Calculated properties

At the LAK on r2SCAN geometries level, an O atom (bonded to 1 In and 2 Ga; 3.07 Å from the defect) at an O vacancy holding two H (charge +2; as one H on metal and a hydroxyl; the missing O was bonded to 2 In, 1 Ga and 1 Zn; nearest metals Zn at 1.8 Å, Ga at 1.9 Å, In at 2.8 Å, In at 2.8 Å and In at 3.2 Å) in amorphous multicomponent oxide with In, Ga and Zn cations in a mole ratio of 3:2:1 (remark: such values missed their lab check; a learned potential made the glass) shows a quadrupole coupling C_Q of ¹⁷O of 5.90 MHz. According to DD-r2SCAN, C on O's site in HfO2 (space group Pca21) (on the O site with 3 Hf neighbours at a mean 2.10 Å, net spin 1 μB at charge +1 and 0 μB at charge 0, in a metastable form at charge +1) (remark: such values missed their lab check) has an emission width at 0 K (electron capture at charge +1) of 0.50 eV and an emission width at 0 K (hole capture at charge 0) of 0.52 eV. At the GGA-PBEsol level, the point defect Au(Zn) in wurtzite zinc oxide (space group P63mc) (charge +1, Au relaxed off the site) shows a distance from Au to O (the 2 nearest O among the neighbors of Au and of its starting site) of 2.00 Å and a distance from Au to O (the 3rd to 4th nearest O among the neighbors of Au and of its starting site) of 2.33 Å. At the rev-vdW-DF2 level, the band of the Si-O stretch of O bonded to Mo and Si (mixed with the antisymmetric Mo-O stretch of O bonded to Mo and Si; one mode per cell) at the reacting site after the step O-H* + O-MoOCl3* → (O)2MoOCl2* + HCl (earlier: MoOCl4 binds at O-H and loses Cl as HCl) on amorphous SiO2 with 4.1 OH/nm² (1.5 nm² cell) (remark: such values missed their lab check in r2SCAN+rVV10; one small patch, and a learned potential made the glass; the product may have lower forms) shows a harmonic wavenumber of 880 cm-1. At the rev-vdW-DF2//r2SCAN+rVV10 level, the reaction O(surface) + 2 HF(g) → 2 F(surface) + H2O(g) on rearranged form of bare monoclinic ZrO2(001), after replacing 5.6 O per nm² by 2 F each (1.07 nm² cell) (remark: not checked against measurements) shows a mean reaction energy (from zero up to this coverage) of -2.15 eV and a mean reaction energy (from 2.8 per nm² up to this coverage) of -1.77 eV. According to optB86b-vdW on r2SCAN geometries, Ag impurity in cubic PtAl2 (platinum dialuminide) (space group Fm-3m) (rich limits set by the pure elements or spontaneous vacancies, ignoring other compounds) (remark: the same calculation in r2SCAN missed its lab check) has an equilibrium activation energy of diffusion by Al vacancies, from its most stable site (Pt-rich) of 1.87 eV and an equilibrium activation energy of diffusion by Al vacancies, from its most stable site (Al-rich) of 4.92 eV. At the r²SCAN level, fcc Ir Σ9 (114)[1-10] symmetrical tilt grain boundary with Mo impurity (one solute atom per 1.25 nm²) (remark: only its sign was checked against measurements; the parted cell's thin grains changed as it relaxed) shows a Rice-Wang change in the work of separation per solute atom (negative if embrittling) (solute left where the cleavage finds it) of 0.70 eV and a change in the work of separation per area (solute left where the cleavage finds it) of 0.09 J/m². According to r2SCAN+rVV10 on rescaled PBEsol geometries, the close-packed A-type step (square microfacet) on the Ti-terminated (111) surface of cubic TiN (titanium nitride) (space group Fm-3m) (unreconstructed, one layer high, from the vicinal (335) surface with terraces 9.5 Å wide, lowest-energy edge termination in PBEsol at midway chemical potentials, whose least coordinated atom is N with 3 neighbours, with 1.3 more N atoms per period than the crystal and its terraces would have) (remark: run without spin, though a magnetic state lies lower; such dipoles came out smaller than the few measured ones) has a step dipole moment per period (positive if it lowers the work function) of 0.390 D. At the r2SCAN with HSE06 band edges level, the point defect Co(Zn) in cubic Zn4SeS3 (space group P-43m) (an ordered alloy, in the growth that favours it most, with chemical potentials relative to the elements of 0 eV for Co and -0.91 eV for Zn) (remark: not converged with the cell's size; not checked against measurements) shows a formation energy with Fermi level at valence band top (charge +1) of 0.10 eV. According to HSE, the point defect Hf(W) in 2H-tungsten diselenide (with the pure elements as reservoirs) (remark: a hybrid suits this metal reservoir poorly; not checked against measurements) has a most stable charge with Fermi level in mid gap of -2 e and a formation energy with Fermi level at valence band top (charge -2) of 0.06 eV. According to rev-vdW-DF2, the reaction Rh(EtCp)(cod)* → Rh(cyclo[CCH2CH2CHCHCH2CH2CH])(EtCp)* + H* on Rh(211) precovered with 11.2 H per nm² (1.78 nm² cell, cod: 1,5-cyclooctadiene) (remark: this method missed its lab check on clean surfaces' barriers; an adsorbate's ring lies on the surface, and has nearly left its metal; the barrier may be too high, as the path starts above the reactants' lowest state) has an activation barrier from the adsorbed reactant of 0.73 eV. At the r2SCAN with semicore states level, an O atom (bonded to 1 Ga and 2 Zn at 1.85 to 1.89 Å) in amorphous Ga-Zn oxide (Ga:Zn = 1:1) (defect-free, quenched sample 3) (remark: such values missed their lab check; a learned potential made the glass) shows a quadrupole coupling C_Q of ¹⁷O of 3.57 MHz. According to G0W0 from r2SCAN + r2SCAN relaxation energies, the point defect Ce(In) in monoclinic InAl7N8 (space group Cm) (an ordered alloy) (remark: less sure for a partly filled d or f shell; the host's gap may be too narrow; a doubtful quasiparticle; not converged with the cell's size; not checked against measurements) has a transition level above valence band (+1/0) of 2.95 eV. According to HSE06 ΔSCF on r2SCAN+rVV10 geometries, an F atom (in ClF; bonded to Cl) of reacted ClF3 (split into ClFO (with O from the slab, with no bond to the surface) and 2 × F (on Al)) on amorphous Al2O3 with 7.2 OH groups/nm² (coverage 0.90 per nm²) (remark: not checked against measurements; one small patch, and a learned potential made the glass; the surface is metastable, as it has a lower form; other products may be lower; less sure, as electrons probably drifted into a level that the hole pulls down) has a core-level F 1s binding-energy shift (relative to F bonded to Cl in gaseous ClF3, a mean over 3 such atoms) of -2.26 eV. According to HSE, Ca on Al's site next to Mg on Al's site in wurtzite AlN (space group P63mc) (charge -1, spin 1/2, about Cs symmetry, nucleus: N with 4 Al at 1.86 to 1.91 Å, 2.8 Å from the atom with the most spin, mean of 2 alike) has a principal ¹⁴N hyperfine value (smallest in size) of 1.28 MHz, a principal ¹⁴N hyperfine value (middle in size) of 1.30 MHz, a principal ¹⁴N hyperfine value (largest in size) of 9.55 MHz and a core-polarization part of the isotropic ¹⁴N hyperfine coupling of -2.57 MHz. According to PBEsol (partly with r2SCAN force constants) + T-matrix and Boltzmann transport, Be on Sn's site in rutile SnO2 (space group P42/mnm) (charge -2, Be relaxed off the site, no free-carrier scattering, 1e20 defects/cm³, averaged over directions) (remark: the same calculation in r2SCAN missed its lab check on dopants that give free carriers; the defect's scattering is probably a little low) has a lattice thermal conductivity at 200 K of 30.3 W/(m K), a lattice thermal conductivity at 400 K of 17.6 W/(m K) and a lattice thermal conductivity at 600 K of 12.5 W/(m K). At the LAK on r2SCAN geometries level, an O atom (bonded to 1 In, 2 Ga and 1 Zn; 3.51 Å from the defect) at an O vacancy holding one H (charge +1; as H on metal; the missing O was bonded to 1 In and 2 Zn; nearest metals Zn at 1.9 Å, In at 1.9 Å, Zn at 1.9 Å, Ga at 3.5 Å and Ga at 3.7 Å) in amorphous In-Ga-Zn oxide (In:Ga:Zn = 1:2:1) (remark: such values missed their lab check; a learned potential made the glass; includes a lasting rearrangement of the glass) shows a quadrupole coupling C_Q of ¹⁷O of -1.94 MHz. According to HSE06-D3(BJ)//r2SCAN+rVV10, the etch step (*Ge)2(*GeH)Ge(OH) + HF(g) + H2O(g) → (*Ge)2GeF(OH) + *GeH2 + H2O(g) (HF breaking the Ge-Ge dimer bond, with H2O as the proton's relay) on Ge(100)-(2×1) surface with one OH and one H per dimer (all OH on the same side of the dimer row) (at the Ge that starts bonded to O at 1.80, Ge at 2.44, Ge at 2.45 and Ge at 2.51 Å, whose 2.51 Å bond breaks, 1.28 nm² cell) (remark: its k-points omit Γ, so the gap may be too wide) has a lowest unoccupied level of the slab (after the step, with any gaseous product gone, relative to vacuum) of -3.50 eV. According to PBE0-D3(BJ)//ωB97X-D3(BJ), the gas-phase protolysis RuHCl3 + H2 → RuH2Cl2 + HCl (remark: the same calculation in ωB97M-V missed its lab check on activation energies; a ground state's spin is unsure) has an activation enthalpy at 298 K (from separated reactants, singlet path) of 55.0 kJ/mol. At the HSE06 on r2SCAN geometries level, an O atom (bonded to 4 Zn; 3.12 Å from the defect) at interstitial H (charge +1; as a hydroxyl; nearest metals Zn at 2.3 Å, Zn at 2.4 Å, Zn at 2.6 Å, Zn at 2.7 Å and Zn at 2.8 Å) in amorphous indium zinc oxide with an atomic In:Zn ratio of 1:5 (remark: such values missed their lab check; a learned potential made the glass; includes a lasting rearrangement of the glass) shows a quadrupole coupling C_Q of ¹⁷O of 2.70 MHz. According to HSE, interstitial Ag near the interface of amorphous Al2O3 on amorphous InGa3Zn2O8 (1.5 Å into the amorphous InGa3Zn2O8 from interface 2, bonded to 4 O at charge +3, bonded to 3 O + 1 Zn at charge +1) (remark: one site in one model; the defect moves or rebonds away from this site) has a net spin moment (charge state +3) of 0.00 μB, a length of the Ag atom's shortest bond, to O (charge state +3) of 1.954 Å and an intrinsic atomic orbital (IAO) charge of the Ag atom (charge state +3) of 1.37 e. According to r2SCAN molecular dynamics, one impact of a neutral 25 eV Ar atom on initially bare Ru(0001), after adding 15.9 O per nm² (incident along the normal, on a line that passes 0.79 Å from O 1.2 Å above the top and 0.77 Å from Ru at the top, slab at 0 K, depths below the host's highest atom, negative above it) (remark: one trajectory, not a mean) has a kinetic energy of the projectile (at 1.2 fs) of 25.02 eV, a kinetic energy of the projectile (at 7.1 fs) of 24.88 eV, a kinetic energy of the projectile (at 13 fs) of 23.53 eV, a kinetic energy of the projectile (at 20.3 fs) of 15.48 eV, a kinetic energy of the projectile (at 31.1 fs) of 2.77 eV and a kinetic energy of the projectile (at 34.9 fs) of 0.69 eV. According to r2SCAN+rVV10//rev-vdW-DF2, the reaction Ni(dmap)2* → Ni(dmap)* + dmap* on Al/Ni-terminated NiAl(110) precovered with 21.9 Ni per nm² (1.64 nm² cell, dmap: 1-dimethylamino-2-propoxide) (remark: the same calculation in rev-vdW-DF2 missed its lab check on clean surfaces' barriers; may include the slab's own magnetism; the program warned about an electronic state; the clean surface was searched harder than the layer; DFT didn't follow the whole path; it binds differently on the clean surface; the clean surface's value is doubtful) has an energy of the transition state less that on the clean surface, both relative to the gas of -1.61 eV. According to ωB97M-V//ωB97X-D3(BJ), gaseous Mn(CH3C(O)O)Cp has a ground-state spin multiplicity of 6. According to RPBE//rev-vdW-DF2, the reaction SiCl2CH3* → SiClCH3* + Cl* on Co/Si-terminated CoSi2(110) has an activation barrier from the adsorbed reactant of 0.23 eV. According to PBEsol on r2SCAN geometries, the point defect Mo(i) in hexagonal TaB2 (tantalum diboride) (space group P6/mmm) (remark: not checked against measurements; it pushes an atom of B off its site) has a solution energy (against bulk Mo) of 9.62 eV. At the r²SCAN level, an O atom (bonded to 3 In and 1 Zn; 3.24 Å from the defect) at interstitial H (charge -1; as a hydroxyl; nearest metals Zn at 2.4 Å, In at 2.7 Å, In at 3.1 Å, Ga at 3.1 Å and Ga at 3.2 Å) in amorphous In-Ga-Zn oxide (In:Ga:Zn = 4:1:1) (remark: such values missed their lab check; a learned potential made the glass; it may ionize in a larger cell; metals trap two of the electrons, and in HSE06 such forms are almost never as stable as charge +1; includes a lasting rearrangement of the glass) shows a quadrupole coupling C_Q of ¹⁷O of -2.45 MHz and a field-gradient asymmetry η of 0.57. At the LAK on r2SCAN geometries level, an O atom (bonded to 2 Ga and 1 Zn; 3.50 Å from the defect) at an O vacancy holding two H (charge 0; as two H on metals; the missing O was bonded to 2 Ga and 1 Zn; nearest metals Ga at 2.0 Å, Zn at 2.0 Å, Ga at 2.3 Å, Ga at 3.2 Å and Ga at 3.2 Å) in amorphous gallium zinc oxide with an atomic Ga:Zn ratio of 2:1 (remark: such values missed their lab check; a learned potential made the glass; the sign means little, as η is near 1) shows a quadrupole coupling C_Q of ¹⁷O of -4.87 MHz. At the r²SCAN level, the (P(Si) + H(i)) complex in tetragonal ZrSiO4 (zirconium silicate) (space group I41/amd) (charge 0, Cs symmetry, local vibrational mode: the 2nd highest of 5, a bend or wag of H across its bond to P) shows a harmonic wavenumber of 1517 cm-1 and a harmonic wavenumber (¹⁸O in place of ¹⁶O at an O 1.63 Å from the defect's P) of 1514 cm-1. At the HSE level, V_O near the a-La2O3/a-HfO2 interface (2.2 Å into the amorphous HfO2 from interface 2, at a site bonded to 4 Hf) (remark: one site in one model; a metastable level; the glass itself may hold the carrier; the defect moves or rebonds away from this site; not converged with the cell's size; a lower structure may be missing; this method missed its lab check) shows a transition level above valence band of amorphous La2O3 (+2/+1) of 3.95 eV, a transition level below conduction band of amorphous La2O3 (+2/+1) of 0.77 eV, a transition level above valence band of amorphous HfO2 (+2/+1) of 4.70 eV and a transition level below conduction band of amorphous HfO2 (+2/+1) of 0.86 eV. According to r2SCAN+rVV10, a neutral O atom on As's site in clean AlAs(110) surface (1.36 nm² cell) (remark: the dopant has lost some of that site's bonds) has a mean length of the O atom's bonds to the host (in the sixth atomic layer) of 1.90 Å. At the r2SCAN+rVV10 level, the etch step (*Si)3Si(OCH3) + HCl(g) → (*Si)2SiCl(OCH3) + *SiH (HCl breaking the Si-Si back bond) on Si(111), with one H on each top Si atom (1.15 nm² cell) (remark: this method missed its lab check on barriers) shows an activation barrier (from the adsorbed state) of 1.79 eV, a transition-state energy (relative to the separated reactants) of 1.44 eV and a reverse barrier of 1.58 eV.